{"compound": "trigonal MnTiN₂", "space_group": "P3̄m1", "method": "DFT-r2SCAN", "density [g/cm³]": 5.69, "energy above competing phases [meV/atom]": 25, "cohesive energy [eV/atom]": 5.62, "states at Fermi level [per eV per atom]": 0.29}